Simulation summary

Ag3CuS2 (space group No. 88), biaxially strained by -1.6% in the (001) plane; DD-r2SCANH (remark: doubtful); extinction coefficient at 589 nm 0.177